First-principles data

wurtzite Ga0.75Sc0.25N with Y on 2.08% of the cation sites, stress-free, one quasi-random Ga35Sc12YN48 cell | r2SCAN+rVV10 (remark: this method missed its lab check) | optical permittivity perpendicular to c: 5.72 | optical permittivity along c: 5.86
CHCHCH adsorbed on Si-terminated CoSi2(111) with 16.1 × 10¹⁴ atoms/cm² of predeposited Si, surface cell area 1.12 nm² | rev-vdW-DF2 | net Bader charge on the adsorbate: -1.50 e | work function change on adsorption: -0.37 eV | highest harmonic wavenumber of the adsorbate: 3038 cm-1